When Zr5Ru3 (space group P4/mmm) (-1.5% uniaxial strain along [110]) is calculated with r2SCAN, the lattice constant a is 3.267 Å, the lattice constant c is 13.88 Å, the density is 8.512 g/cm³, the mean distance to the nearest neighbour is 2.801 Å, the shortest distance from Zr to its first shell of neighbours is 2.799 Å and the longest distance from Zr to its first shell of neighbours is 3.702 Å.
When In3AlSe4 (space group No. 221) is calculated with r2SCAN (remark: doubtful: the cell and its end members may not have kept one structure), the energy of mixing from InSe and AlSe in the Fm-3m structure is 36.02 meV/atom.
We ran HSE06 on Fe3Li2NaO6 (space group No. 12) and found that its energy of formation is -1.83 eV/atom.
When Al2GaAs3 (space group No. 119) is calculated with HSE06, the computed band gap is 2.10 eV.